When a shorted capacitor of tetragonal (P4mm) BaTiO3 (001) on SrO-ended SrRuO3(001) and under Pd(001) (17 cation planes thick, ending in TiO2, cubic perovskite SrRuO3 and fcc Pd strained to fit the film, abrupt single-domain model, polarized away from the top interface, reached by spontaneous reversal from the opposite polarity) is calculated with PBEsol on r2SCAN+rVV10 geometries (remark: the same calculation in HSE06 missed its lab check; sensitive to spin; a band edge is near the Fermi level in r2SCAN+rVV10, so carriers may spill into the film), the electron barrier (interface that the polarization points away from) is 0.37 eV, the electron barrier (interface that the polarization points toward) is 0.03 eV, the hole barrier (interface that the polarization points away from) is 1.45 eV and the hole barrier (interface that the polarization points toward) is 1.79 eV.
When an In atom (with a share of the trapped electrons; neighbours O at 2.08, 2.12 and 2.13 Å; nearest metal Ga at 2.65 Å; 2.03 Å from the defect) at an O vacancy holding one H (charge -1; as H on metal; the missing O was bonded to 1 In, 1 Ga and 1 Zn; nearest metals Ga at 1.5 Å, Zn at 1.9 Å, In at 2.0 Å, Zn at 3.4 Å and Zn at 3.7 Å) in amorphous multicomponent oxide with In, Ga and Zn cations in a mole ratio of 2:1:2 is calculated with LAK on r2SCAN geometries (remark: such values missed their lab check, which had only other elements; a learned potential made the glass; it may ionize in a larger cell; metals trap two of the electrons, and in HSE06 such forms are almost never as stable as charge +1), the quadrupole coupling C_Q of ¹¹⁵In is -329 MHz and the field-gradient asymmetry η is 0.13.
We ran r2SCAN on one added atom of molybdenum in AlTiN2 (space group #141) (ordered alloy, occupying one Al site after displacing its Al atom) and found that its Bader charge of Mo is 1.27 e, its magnetic moment of Mo is 0 μB, its relaxation volume is 23.7 Å³, its shortest Mo-N distance is 2.11 Å and its shortest Mo-Ti distance is 2.54 Å.
We ran optB88-vdW//rev-vdW-DF2 on the overall reaction HfI4(g) + 2 Si2H6(g) = HfSi2(s) + 2 SiI2(g) + 6 H2(g) (remark: this method missed its lab check, putting depositions too far uphill) and found that its electronic reaction energy is 2.91 eV, its reaction free energy with each gas at 1 bar (200 °C) is -0.06 eV, its reaction free energy with each gas at 1 bar (300 °C) is -0.62 eV and its reaction free energy with each gas at 1 bar (400 °C) is -1.18 eV.
When the aqueous oxidation of the Si-H bond of Si-H on the dimer of a nine-atom cage cut from Si(100) and capped with H (a cluster model of silicon) by ClO⁻ (1 M etchant, +3 explicit H2O, multi-step oxidation) is calculated with ωB97M-V/C-PCM//B3LYP-D4 (remark: this method missed its lab check; the change with temperature is unreliable; only the oxidant's O transfer was searched, and its Cl transfer may be much faster), the log10 of the Eyring rate per bond in s⁻¹ (80 °C, 1 mol/L of etchant) is -1.7.
We ran r2SCAN+rVV10 on the etch step *ReBr3 + *Br → ReBr4(g) (the Re is an adatom, and takes Br from the terrace) on Re(0001) at a terrace loading of 3.8 Br/nm² (A = 1.05 nm² per surface cell) (remark: not checked against measurements; other bonds change too) and found that its reaction energy (to the adsorbed products, before desorption) is 0.10 eV.
We ran harmonic transition-state theory on rev-vdW-DF2 on the reaction CH3C(CH3)CH3* → CH3C(CH2)CH3* + H* on Al/Ru-terminated RuAl(110) (remark: this method missed its lab check on barriers) and found that its log10 of the backward rate constant in s⁻¹ (300 °C, per site at unit coverages) is 5.3.
When gaseous B(NH2)3 (name: triaminoborane) is calculated with G0W0@ωB97X-D3(BJ)//ωB97X-D3(BJ) (remark: not checked against measurements), the binding energy of occupied level 7 (counted from the highest, with levels of like energy grouped) is 26.3 eV and the binding energy of occupied level 8 (counted from the highest, with levels of like energy grouped) is 27.5 eV.
When an O atom (bonded to 1 In and 3 Ga; 3.50 Å from the defect) at an O vacancy holding two H (charge +2; as one H on metal and a hydroxyl; the missing O was bonded to 2 Ga and 1 Zn; nearest metals Ga at 1.8 Å, Ga at 1.9 Å, Zn at 2.6 Å, Ga at 2.9 Å and Ga at 3.7 Å) in amorphous In-Ga-Zn oxide (In:Ga:Zn = 1:4:1) is calculated with r2SCAN (remark: such values missed their lab check; a learned potential made the glass), the quadrupole coupling C_Q of ¹⁷O is 2.48 MHz and the field-gradient asymmetry η is 0.72.
When an interstitial copper atom in zircon-type ZrSiO4 (minimum-energy geometry along the jump path) is calculated with r2SCAN (remark: the supercell may bias an open shell's anisotropy; not checked against measurements), the lowest principal value of the elastic dipole (positive if it expands the crystal) (charge +2, Fermi level at the valence band top) is 6.6 eV, the middle principal value of the elastic dipole (positive if it expands the crystal) (charge +2, Fermi level at the valence band top) is 10.9 eV and the highest principal value of the elastic dipole (positive if it expands the crystal) (charge +2, Fermi level at the valence band top) is 14.9 eV.
When the reaction Hf-O + HCl → Hf-Cl + H-O of one molecule with one Hf-O bond in HfAl2O5 (amorphous) (at one 3.89 Å bond picked for a low transition state and for a low product, with the attacked Hf bonded to 6 O, and the leaving O to 1 Al and 2 Hf at angles of 64°, 67° and 134° to the bond) is calculated with rev-vdW-DF2 on r2SCAN+rVV10 geometries (remark: the same calculation in r2SCAN+rVV10 missed its lab check on reaction energies; a learned potential made the glass; other bonds change too; the search is unsure in glasses with a metal; the molecule falls apart with no barrier; the attacked bond doesn't fully break; counted from a lower form of the glass), the reaction energy (from the free gas and the empty glass, negative if favourable) is -0.58 eV.
We ran optB88-vdW//rev-vdW-DF2 on the elementary step CH3CH(CH3)OH* → CH3C(CH3)OH* + H* on CO-covered Ru(0001) with 9.8 preadsorbed CO per nm² (lateral cell area: 1.02 nm²) (remark: the same calculation in rev-vdW-DF2 missed its lab check on clean surfaces' barriers; the barrier may be too high, as the path starts above the reactants' lowest state; the barrier may be too low, as DFT didn't follow the whole path; any barrier to entering the layer is left out) and found that its energy of the transition state relative to the gas-phase reactant is 0.02 eV.
We ran ωB97X-D3(BJ) on the gas-phase reaction Cu(iPr-amd) + CH3 → Cu(CH3CH(CH3)NC(CH2)NCH(CH3)CH3) + CH4 (iPr-amd: N,N'-diisopropylacetamidinate) and found that its reaction entropy at 298 K and 1 bar is -8.7 J/(mol K).
When a gain peak (mostly the Si-O stretch of O bonded to In and Si) in the infrared difference spectrum (after less before, reacting groups only, field normal to the surface, 20 cm-1 line width) of the step In-O-H* + HfCl4 → In-O-HfCl3* + HCl (earlier: InMe3 binds at O-H and loses Me as CH4, then H2O replaces the grafted group's Me with OH, releasing CH4 (twice)) on α-cristobalite SiO2(101) surface with 4.9 single silanol groups per nm² (A_cell = 1.6 nm²) is calculated with r2SCAN+rVV10 (remark: not checked against measurements; the product may have lower forms), the infrared intensity gained (per cell, as that of one line of the same height) is 130 km/mol.
We ran r2SCAN-D4/SMD//B3LYP-D4 on F⁻ attack on SiF3-C(SiH3)3 (a cluster representing SiC or SiCO) with Si–C cleavage in water (1 M etchant, 3 more waters treated explicitly, associative channel) (remark: this method missed its lab check; the change with temperature is unreliable; rough, as its top isn't a saddle) and found that its log10 of the Eyring rate per bond in s⁻¹ (80 °C, 1 mol/L of etchant) is 0.6.
We ran HISS on yttrium on the aluminum site in wurtzite AlN (overall spin moment 1 μB when the defect charge is +1, 0 μB when it is 0) (remark: such barriers missed their lab check, and real ones can be far lower) and found that its classical capture barrier from the configuration-coordinate curves (hole capture at charge 0) is 0.04 eV and its Marcus capture barrier (hole capture at charge 0) is 0.05 eV.